## Fe-Co compound Fe$_2$Co$_3$ [I4/mmm, no. 139], Mg interstitial defect
r²SCAN results
remark: with one Co atom pushed out of its site
insertion voltage for a single Mg atom: -2.72 V
volume occupied by a single inserted Mg atom: 23.1 Å^3

## Nb2Mo2AlC3 [P63/mmc], interstitial Mg
r²SCAN results
insertion voltage for a single Mg atom: -0.47 V
volume occupied by a single inserted Mg atom: 16.3 Å^3
Mg-induced change in net cell magnetic moment (one atom added): 0.00 μ_B

## iron aluminum silicide (Fe$_3$AlSi$_2$) [P4/mmm, no. 123], Mg interstitial defect
r²SCAN results
remark: with one Fe atom pushed out of its site
insertion voltage for a single Mg atom: -2.59 V
volume occupied by a single inserted Mg atom: 37.6 Å^3

## Sr3Y(BO3)3 [R-3], interstitial Mg
r²SCAN results
insertion voltage for a single Mg atom: -1.73 V
volume occupied by a single inserted Mg atom: 25.8 Å^3
Mg-induced change in net cell magnetic moment (one atom added): 0.00 μ_B